Computed values

Task: estimate the AM05 result for scandium at the calcium position (17-fold site) in CaSi₃ (I4/mmm) (1 in 16) (remark: doubtful: it includes the strain energy of another functional's geometry).
Answer: substitution energy -0.2 eV

Task: estimate the PBEsol+D3(BJ) result for Cl substituting for Se in Cu2CdSnS2Se2 (Fmm2) (1 in 8) (remark: doubtful: it includes the strain energy of another functional's geometry).
Answer: substitution energy 0.0 eV